Computed values

crystal  space group  case  method  remark  result
ordered Hg0.25Zn0.75Se  Pmn21  (010)-oriented surface, Zn2Se2 termination above Se  r²SCAN+rVV10  -  isotropic part of the surface stress tensor (positive for tension) 0.3 N/m
Ta3Al2C  P4132  dilute Si solute  r²SCAN  it replaces Al  solution enthalpy at the solid solubility limit 1.41 eV; volume change -2.7 Å³ per solute atom
L21 Co2NbGa  -  (100)-oriented surface, 2 Co termination above NbGa and, on the other side, NbGa termination above 2 Co  r²SCAN  -  average surface energy 2.81 J/m²; directionally averaged mean tensile surface stress f 3.6 N/m
AgSn2Sb3  Cc  (11-1) surface, ending in half a plane of AgSn over 2 Sb and, on the other side, ending in half a plane of AgSn over Sb and Sb  r²SCAN+rVV10  -  average surface energy 0.59 J/m²; directionally averaged mean tensile surface stress f 1.4 N/m